Calculated properties

A Ga atom (bonded to 4 O; 3.03 Å from the defect) at interstitial H (charge +1; as a hydroxyl; nearest metals In at 2.6 Å, In at 2.7 Å, Ga at 3.0 Å, Ga at 3.1 Å and Zn at 3.1 Å) in amorphous InGaZnO4 of low density (5.24 g/cm³) was studied in HSE06 on r2SCAN geometries (remark: such values missed their lab check; a learned potential made the glass), where its C_Q (e²qQ/h) of ⁷¹Ga equals -16.1 MHz.